Simulation summary

monoclinic HfO2 (P21/c) alloyed with Al and W at 6.25% and 3.12% of the metal sites, respectively, stress-free, one quasi-random Hf29Al2WO64 cell | r²SCAN+rVV10 | average Born effective charge of Al 3.46 e | average Born effective charge of Hf 5.13 e | average Born effective charge of W 6.53 e | average Born effective charge of O -2.54 e